Calculated properties

r2SCAN predicts that the N–Be complex (NC–BeSi) in 4H-carborundum (4H polytype, -1 charge state, Si site with 4 C neighbors at 1.89–1.90 Å and C site with 4 Si neighbors at 1.88–1.90 Å) (remark: such values missed their lab check; the frozen core may make Si's shifts 10 to 20% too large) has an initial-state Si 2p binding-energy shift from the perfect crystal (mean over 3 atoms 2.3 Å from the defect's centre) of 0.13 eV, an initial-state Si 2p binding-energy shift from the perfect crystal (mean over 6 atoms 3.2 Å from the defect's centre) of -0.59 eV and an initial-state Si 2p binding-energy shift from the perfect crystal (mean over 3 atoms 3.9 Å from the defect's centre) of -0.58 eV.
r2SCAN predicts that the Ti–C complex (TiSi–CSi) in beta-trisilicon tetranitride (net charge -2 e) (remark: such values missed their lab check; the ground state's spin is unsure) has an initial-state Si 2p binding-energy shift from the perfect crystal (one atom 2.8 Å from the defect's centre) of -0.93 eV, an initial-state N 1s binding-energy shift from the perfect crystal (one atom 2.8 Å from the defect's centre, the lower in value of 2 sorts there) of -1.40 eV, an initial-state N 1s binding-energy shift from the perfect crystal (one atom 2.8 Å from the defect's centre, the higher in value of 2 sorts there) of -1.33 eV, an initial-state Si 2p binding-energy shift from the perfect crystal (one atom 2.9 Å from the defect's centre) of -0.75 eV, an initial-state N 1s binding-energy shift from the perfect crystal (one atom 3.1 Å from the defect's centre) of -0.99 eV and an initial-state Si 2p binding-energy shift from the perfect crystal (one atom 3.4 Å from the defect's centre) of -0.95 eV.
r2SCAN predicts that the Li–Au complex (Liᵢ–Au_Si) in diamond cubic elemental silicon (net charge -2 e) (remark: such values missed their lab check; one k-point can split like atoms by about 0.3 eV; the frozen core may make Si's shifts 10 to 20% too large) has an initial-state Si 2p binding-energy shift from the perfect crystal (mean over 3 atoms 2.2 Å from the defect's centre) of -1.06 eV, an initial-state Si 2p binding-energy shift from the perfect crystal (mean over 3 atoms 3.1 Å from the defect's centre) of -0.48 eV, an initial-state Si 2p binding-energy shift from the perfect crystal (one atom 3.5 Å from the defect's centre) of -1.26 eV, an initial-state Si 2p binding-energy shift from the perfect crystal (mean over 3 atoms 3.6 Å from the defect's centre) of -0.32 eV, an initial-state Si 2p binding-energy shift from the perfect crystal (mean over 2 atoms 4.0 Å from the defect's centre) of -0.66 eV and an initial-state Si 2p binding-energy shift from the perfect crystal (mean over 3 atoms 4.8 Å from the defect's centre) of -0.73 eV.